Task: estimate the DFT-r2SCAN result for Ca<sub>2</sub>Co<sub>2</sub>Ge<sub>2</sub>C (space group C2/m).
Answer: bulk modulus 81 GPa

Q: What does DFT-r2SCAN give for Ti<sub>4</sub>Cu<sub>2</sub>Ga<sub>5</sub> (space group P2/m)?
A: The bulk modulus is 122 GPa.

Q: What does DFT-r2SCAN give for CdBeSe2 (space group Pna21)?
A: The bulk modulus is 64 GPa.

Task: estimate the DFT-r2SCAN result for CaPdGa (space group Pnma).
Answer: bulk modulus 72 GPa

Q: What does DFT-r2SCAN give for Cs3Re4O4(PO4)3 (space group P-43m)?
A: The bulk modulus is 66 GPa.

Q: What does DFT-r2SCAN give for Zn<sub>2</sub>SiO<sub>5</sub> (space group Imm2)?
A: The bulk modulus is 100 GPa.

Q: What does r²SCAN+rVV10 give for Rb3Ta2AsS11 (space group Cc)?
A: The bulk modulus is 20 GPa.

Q: What does DFT-r2SCAN give for La6Al2C (space group Fm-3m)?
A: The bulk modulus is 40 GPa.